Simulation summary

At the rev-vdW-DF2 level, V_Se[0] in In2Ga2SeTe3 (P3m1, #156) (32-atom cell) shows an average outward displacement of the defect's nearest neighbors of 0.472 angstrom and a maximum change in position of a host atom of 0.927 angstrom.
At the DFT-r2SCAN level, V_C[0] (site 1 of 2) in Hf8C3N3S2 (P-3m1, #164) (48-atom cell) shows an average outward displacement of the defect's nearest neighbors of 0.116 angstrom and a maximum change in position of a host atom of 0.116 angstrom.
According to DFT-r2SCAN, a neutral Sr-on-Y antisite (6-fold site) in SrCaY4S8 (R3m) (28-atom cell) has an average outward displacement of the defect's nearest neighbors of 0.157 angstrom and a maximum change in position of a host atom of 0.185 angstrom.
According to DFT-r2SCAN, Cu_Ti[0] in Cu2Ti3CrS8 (R-3m, #166) (28-atom cell) (remark: not the ground state) has an average outward displacement of the defect's nearest neighbors of -0.004 angstrom and a maximum change in position of a host atom of 0.078 angstrom.
According to DFT-r2SCAN, V_In[0] in ScIn2Hf4N7 (C2/m, #12) (28-atom cell) has an average outward displacement of the defect's nearest neighbors of 0.127 angstrom and a maximum change in position of a host atom of 0.151 angstrom.
According to DFT-r2SCAN, a neutral Se-on-Te antisite in KAcSeTe (R3m) (28-atom cell) has an average outward displacement of the defect's nearest neighbors of -0.089 angstrom and a maximum change in position of a host atom of 0.114 angstrom.
At the DFT-r2SCAN level, a neutral O vacancy (site 2 of 3) in Mg4Zn3O7 (R3) (28-atom cell) shows an average outward displacement of the defect's nearest neighbors of -0.075 angstrom and a maximum change in position of a host atom of 0.245 angstrom.
At the DFT-r2SCAN level, a neutral P vacancy (next to 3 Ga and 1 In) in InGa2P3 (P2) (24-atom cell) shows an average outward displacement of the defect's nearest neighbors of -0.125 angstrom and a maximum change in position of a host atom of 0.824 angstrom.